DFT results

When Ta2Mo (Fmmm) is calculated with RPBE, the average DOS within approximately ±0.4 eV of the Fermi level is 0.914 states/eV per atom.
When VTa$_2$TiC$_2$ (Pm, monoclinic) is calculated with r²SCAN, the average DOS within approximately ±0.4 eV of the Fermi level is 0.417 states/eV per atom.
When LaPd2Ge2 (I4/mmm) is calculated with r²SCAN, the average DOS within approximately ±0.4 eV of the Fermi level is 0.527 states/eV per atom.
When TaMoW6 (R-3m) (1 + 1 superlattice) is calculated with r²SCAN, the average DOS within approximately ±0.4 eV of the Fermi level is 0.403 states/eV per atom.
We ran LDA on TiTaMo2 (C2/m) and found that its average DOS within approximately ±0.4 eV of the Fermi level is 1.043 states/eV per atom.
We ran PBE on TaNbC2 (P-6m2) and found that its average DOS within approximately ±0.4 eV of the Fermi level is 0.417 states/eV per atom.
We ran TPSS on Mo$_2$ZrHfN$_4$ (P-6m2, hexagonal) ((2,2) superlattice) and found that its average DOS within approximately ±0.4 eV of the Fermi level is 0.280 states/eV per atom.
We ran PBE on Ir$_2$RuW (Pmm2, orthorhombic) and found that its average DOS within approximately ±0.4 eV of the Fermi level is 0.615 states/eV per atom.
We ran PBEsol on TaNbSb4 (P2/m) (1 + 1 superlattice) and found that its average DOS within approximately ±0.4 eV of the Fermi level is 0.227 states/eV per atom.
When FeRuSiP (Pm) (1 + 1 superlattice) is calculated with PBEsol, the average DOS within approximately ±0.4 eV of the Fermi level is 0.588 states/eV per atom, the spin polarization P close to the Fermi level is -15.49 % and the maximum spin magnetic moment on a single atom is 0.685 μB.
We ran PW91 on NiFeB$_2$ (Amm2, orthorhombic) and found that its average DOS within approximately ±0.4 eV of the Fermi level is 0.431 states/eV per atom, its spin polarization P close to the Fermi level is -2.04 % and its maximum spin magnetic moment on a single atom is 1.014 μB.
We ran LDA on ordered HfMo<sub>0.5</sub>W<sub>0.5</sub>N<sub>2</sub> (P-6m2) (superlattice with a 1 + 1 repeat) and found that its average DOS within approximately ±0.4 eV of the Fermi level is 0.454 states/eV per atom.
When Au2Pd3 (Immm) is calculated with PBEsol (remark: doubtful), the average DOS within approximately ±0.4 eV of the Fermi level is 0.925 states/eV per atom.
When TiHfCN (P4/mmm) is calculated with PBE, the average DOS within approximately ±0.4 eV of the Fermi level is 0.310 states/eV per atom.
We ran PBEsol on α-zirconium monosilicide (Pnma, orthorhombic) (remark: doubtful: the average over energy may be far from the value at the Fermi level itself, and can even change the other way) and found that its average DOS within approximately ±0.4 eV of the Fermi level is 0.311 states/eV per atom.
When Co3SiGe (P3m1) (2 + 2 superlattice) is calculated with PBE, the average DOS within approximately ±0.4 eV of the Fermi level is 1.002 states/eV per atom, the spin polarization P close to the Fermi level is -32.89 % and the maximum spin magnetic moment on a single atom is 0.834 μB.
When NiCoPd$_2$Si$_4$ (P4mm, tetragonal) ((1,1) superlattice) is calculated with LDA, the average DOS within approximately ±0.4 eV of the Fermi level is 0.297 states/eV per atom.
We ran LDA (VWN) on Heusler SnCo$_2$V (remark: doubtful) and found that its average DOS within approximately ±0.4 eV of the Fermi level is 1.121 states/eV per atom and its spin polarization P close to the Fermi level is 22.40 %.
When BAlSb$_2$ (P3m1, trigonal) is calculated with RPBE+SOC, the average DOS within approximately ±0.4 eV of the Fermi level is 0.121 states/eV per atom.
We ran PBEsol on Sn$_2$Au$_3$Ag$_3$ (P-6m2, hexagonal) (remark: doubtful: the average over energy may be far from the value at the Fermi level itself, and can even change the other way) and found that its average DOS within approximately ±0.4 eV of the Fermi level is 0.282 states/eV per atom.
When WSiC$_2$ (P6$_3$mc, hexagonal) is calculated with PBEsol, the average DOS within approximately ±0.4 eV of the Fermi level is 0.390 states/eV per atom.
We ran r²SCAN on BiSnNi$_2$ (P-3m1, trigonal) ((2,2) superlattice) and found that its average DOS within approximately ±0.4 eV of the Fermi level is 0.519 states/eV per atom.
When ordered Ba$_{1.5}$Sr$_{0.5}$Sb (Immm, orthorhombic) is calculated with WC, the average DOS within approximately ±0.4 eV of the Fermi level is 0.535 states/eV per atom.
We ran PBE on ZrTiN2 (P4/mmm) (1 + 1 superlattice) and found that its average DOS within approximately ±0.4 eV of the Fermi level is 0.434 states/eV per atom.